Calculated properties

Within PBEsol, tetragonal ordered Zr<sub>0.5</sub>Ti<sub>0.5</sub>PdSi<sub>2</sub> (space group P4mm, #99) is found to have a phonon-limited resistivity at 300 K of 43 μΩ cm.
cubic In<sub>2</sub>Ba (space group Fd-3m, #227) was studied in PBEsol, where its phonon-limited resistivity at 300 K equals 30 μΩ cm.
Within PBEsol, fluorite-type NiSi<sub>2</sub> (+2% uniaxial strain along [110]) is found to have a phonon-limited resistivity at 300 K of 11 μΩ cm. In the lab, unstrained NiSi2 (Fm-3m) shows a resistivity of 50 μΩ cm (approximate value, silicide formed at 750 C).
Within r2SCAN, rhombohedral In<sub>2</sub>Ti<sub>2</sub>N (space group R-3m, #166) is found to have a phonon-limited resistivity at 300 K of 39 μΩ cm.
Rh7Sn (space group Fm-3m) was studied in r2SCAN, where its phonon-limited resistivity at 300 K equals 10 μΩ cm.
Within r2SCAN, BaLuCu2Ge2 (space group P-3m1) is found to have a phonon-limited resistivity at 300 K of 52 μΩ cm.
tetragonal ZnHfMg (space group I4mm, #107) was studied in PBEsol, where its phonon-limited resistivity at 300 K equals 22 μΩ cm.
trigonal Ga<sub>2</sub>LaSi<sub>2</sub> (space group P-3m1, #164) was studied in PBEsol, where its phonon-limited resistivity at 300 K equals 35 μΩ cm.
cubic VW<sub>3</sub> (space group Fm-3m, #225) was studied in PBEsol (remark: doubtful: two programs disagree under PBEsol), where its phonon-limited resistivity at 300 K equals 4 μΩ cm.
Within PBEsol, tetragonal GaRhZr<sub>4</sub> (space group I422, #97) is found to have a phonon-limited resistivity at 300 K of 69 μΩ cm.
Within PBEsol, tetragonal ZnLiPt (space group I4mm, #107) (on the lattice of PtAuZn) is found to have a phonon-limited resistivity at 300 K of 11 μΩ cm.
Within PBEsol, cubic AlMoTi<sub>2</sub> (space group Fm-3m, #225) is found to have a phonon-limited resistivity at 300 K of 37 μΩ cm.